Ti₃MoCo₂Cu₂ in P4mm, neutral molybdenum vacancy, 32-atom supercell by r2SCAN => density of states within about 0.4 eV of the Fermi energy 0.677 states/eV per atom, spin polarization around the Fermi energy -16.67 %, total magnetic moment per cell 8.046 Bohr magnetons, largest atomic spin magnetic moment 1.473 Bohr magnetons
Lu₆IrTe₂ in P6̄2m by optPBE-vdW => density of states within about 0.4 eV of the Fermi energy 0.882 states/eV per atom
CaAuBi in Cmc2₁, substitutional cadmium impurity at the gold site, site fraction 1/8 by r2SCAN => density of states within about 0.4 eV of the Fermi energy 0.306 states/eV per atom
Ti5Te8 in C2/m, neutral Te vacancy (site 2 of 3), 26-atom cell by r2SCAN => density of states within about 0.4 eV of the Fermi energy 0.857 states/eV per atom
Ag12AlGa5 in P-62m by r2SCAN => density of states within about 0.4 eV of the Fermi energy 0.300 states/eV per atom, mixing enthalpy with respect to P6̄2m Ag₂Al and P6̄2m Ag₂Ga -0.265 meV/atom
Sc₄Ru₃In in P4/mmm by r2SCAN => density of states within about 0.4 eV of the Fermi energy 0.497 states/eV per atom
L12 MnPt₃ in Pm3̄m by r2SCAN => density of states within about 0.4 eV of the Fermi energy 0.676 states/eV per atom, spin polarization around the Fermi energy 15.00 %, largest atomic spin magnetic moment 4.130 Bohr magnetons, orbital part of the moment on the most strongly magnetic element 0.008 Bohr magnetons; vs experimental value: ordered moment = 3.64 μB (Cu3Au type, for Mn)
Sc2MoCr in P4mm, neutral Cr vacancy, 32-atom cell by HSE06 => density of states within about 0.4 eV of the Fermi energy 0.634 states/eV per atom